First-principles data

| Formula | System | Method | Remark | Result |
|---|---|---|---|---|
| amorphous HfO₂ surface with an OH density of 6.7 nm⁻² | reaction [C4H7O2]* + Hf(NMe2)4 → NMe2* + [C4H7O2]Hf(NMe2)3* (Hf(NMe2)4 = tetrakis(dimethylamido)hafnium) at a full inhibitor layer of butanoic acid (bound by nPrCOOH + OH* → C4H7O2* + H2O; 5.0 per nm²), A = 1.19 nm², P = 10 Pa | transition-state theory on optB88-vdW//r2SCAN+rVV10 | not checked against measurements; from a constrained structure, not a true saddle; one patch of a glass that a learned potential made; with estimated vibrations | Arrhenius activation energy of the reaction from the adsorbed state at 250 °C 3.43 eV; log10 of the rate constant from the adsorbed state in s⁻¹ at 250 °C -25.6; log10 of the reactive sticking probability at 250 °C -36.4 |
| amorphous SiO2 with 4.1 OH per nm² | reaction O-H* + Y(MeCp)3 → O-Y(MeCp)2* + MeCpH (Y(MeCp)3 = tris(methylcyclopentadienyl)yttrium) at a full inhibitor layer of (dimethylamino)trimethylsilane (bound by SiMe3(NMe2) + H* → SiC3H9* + C2H7N; 2.8 per nm²), less one molecule per cell,, 1.45 nm² cell, gas at 10 Pa | transition-state theory on ωB97M-V//r2SCAN+rVV10 | not checked against measurements; one patch of a glass that a learned potential made; the slab has a lower form; with estimated vibrations | Arrhenius activation energy of the reaction from the adsorbed state at 250 °C 0.82 eV; log10 of the rate constant from the adsorbed state in s⁻¹ at 250 °C 3.2; log10 kr (reverse reaction, kr in s⁻¹) at 250 °C 5.0; log10 of the reactive sticking probability at 250 °C -5.7 |
| Cl-covered Cu(100) (θ = 0.5 ML, fourfold hollow, c(2×2)) | reaction HfCl4 → HfCl4 (which only trades Cl with the surface, and is left with no bond to it), A = 1.01 nm², P = 10 Pa | transition-state theory on rev-vdW-DF2//r2SCAN+rVV10 | this method missed its lab check on sticking probabilities | Arrhenius activation energy of the reaction from the adsorbed state at 250 °C 1.10 eV; log10 of the rate constant from the adsorbed state in s⁻¹ at 250 °C 0.8; log10 of the forward rate per site in s⁻¹ at 250 °C, ignoring the reverse reaction -8.7 |
| bare Ir(111) | reaction MoCl5 → MoCl4* + Cl* at a full inhibitor layer of aniline (bound by aniline → aniline*; 1.3 per nm²), less one molecule per cell,, 1.59 nm² cell, gas at 10 Pa | transition-state theory on optB88-vdW//r2SCAN+rVV10 | not checked against measurements; with estimated vibrations | Arrhenius activation energy of the reaction from the adsorbed state at 400 °C 0.38 eV; log10 of the rate constant from the adsorbed state in s⁻¹ at 400 °C 10.3; log10 kr (reverse reaction, kr in s⁻¹) at 400 °C 9.8; log10 of the forward rate per site in s⁻¹ at 400 °C, ignoring the reverse reaction 4.1 |
| amorphous Al₂O₃ surface with an OH density of 7.2 nm⁻² | reaction O-H* + ZnEt2 → O-ZnEt* + C2H6 (ZnEt2 = diethylzinc) at a full inhibitor layer of (dimethylamino)trimethylsilane (bound by SiMe3(NMe2) + H* → SiC3H9* + C2H7N; 2.7 per nm²), A = 1.11 nm², P = 10 Pa | transition-state theory on ωB97M-V//r2SCAN+rVV10 | not checked against measurements; one patch of a glass that a learned potential made; the slab has a lower form; with estimated vibrations | Arrhenius activation energy of the reaction from the adsorbed state at 250 °C 0.71 eV; log10 of the rate constant from the adsorbed state in s⁻¹ at 250 °C 5.2; log10 kr (reverse reaction, kr in s⁻¹) at 250 °C -3.9; log10 k in s⁻¹ for the product desorption step at 250 °C 12.4; log10 of the reactive sticking probability at 250 °C -5.0 |
| bare W(110) | reaction [C7H5O2]* + MoCl5 → Cl* + [C7H5O2]MoCl4* at a full inhibitor layer of benzoic acid (bound by PhCOOH → C7H5O2* + ½ H2; 2.0 per nm²), 1.48 nm² cell, gas at 10 Pa | transition-state theory on rev-vdW-DF2//r2SCAN+rVV10 | not checked against measurements; from a constrained structure, not a true saddle; with estimated vibrations | Arrhenius activation energy of the reaction from the adsorbed state at 400 °C 0.60 eV; log10 of the rate constant from the adsorbed state in s⁻¹ at 400 °C 8.7; log10 kr (reverse reaction, kr in s⁻¹) at 400 °C 9.0; log10 of the forward rate per site in s⁻¹ at 400 °C, ignoring the reverse reaction 4.0 |
| bare ruthenium(0001) | reaction SiH(NMe2)3 → Si(NMe2)3* + H* (SiH(NMe2)3 = tris(dimethylamino)silane) at a full inhibitor layer of butanethiol (bound by BuSH → C4H9S* + ½ H2; 5.7 per nm²), less one molecule per cell,, A = 1.57 nm², P = 10 Pa | transition-state theory on optB88-vdW//r2SCAN+rVV10 | not checked against measurements; a higher saddle may lie on the way; with estimated vibrations | Arrhenius activation energy of the reaction from the adsorbed state at 250 °C 3.05 eV; log10 of the rate constant from the adsorbed state in s⁻¹ at 250 °C -19.0; log10 kr (reverse reaction, kr in s⁻¹) at 250 °C 5.0; log10 of the reactive sticking probability at 250 °C -30.5 |
| θ-TaN(0001) terminated by a full layer of NH at the next N sites | reaction Mo(CO)6 → Mo(CO)5* + CO, A = 0.89 nm², P = 10 Pa | transition-state theory on rev-vdW-DF2//r2SCAN+rVV10 | this method missed its lab check on sticking probabilities; a structure isn't fully relaxed; its electronic state is in doubt | Arrhenius activation energy of the reaction from the adsorbed state at 250 °C 1.34 eV; log10 of the rate constant from the adsorbed state in s⁻¹ at 250 °C 1.0; log10 of the reactive sticking probability at 250 °C -13.2 |
| bare TiN(100) surface | reaction [C4H9S]* + MoO2Cl2 → Cl* + [C4H9S]MoO2Cl at a full inhibitor layer of butanethiol (bound by BuSH → C4H9S* + ½ H2; 5.6 per nm²), A = 1.78 nm², P = 10 Pa | transition-state theory on optB88-vdW//r2SCAN+rVV10 | not checked against measurements; from a constrained structure, not a true saddle; the reference layer relaxed to a lower form; the top may be a constrained point on the way into the layer; with estimated vibrations | Arrhenius activation energy of the reaction from the adsorbed state at 400 °C 1.52 eV; log10 of the rate constant from the adsorbed state in s⁻¹ at 400 °C 0.8; log10 of the reactive sticking probability at 400 °C -13.4 |
| amorphous Si₃N₄ with 4.3×10¹⁴ cm⁻² NH₂ and 4.3×10¹⁴ cm⁻² NH | reaction N-H* + Rh(acac)3 → N-Rh(acac)2* + Hacac (Rh(acac)3 = tris(acetylacetonato)rhodium), A = 2.33 nm², P = 10 Pa | transition-state theory on rev-vdW-DF2//r2SCAN+rVV10 | this method missed its lab check on sticking probabilities; a lower path may exist; its edge-sharing tetrahedra may be unusually reactive; one patch of a glass that a learned potential made; the slab has a lower form | Arrhenius activation energy of the reaction from the adsorbed state at 250 °C 1.56 eV; log10 of the rate constant from the adsorbed state in s⁻¹ at 250 °C -2.7; log10 kr (reverse reaction, kr in s⁻¹) at 250 °C 7.1; log10 of the reactive sticking probability at 250 °C -14.1 |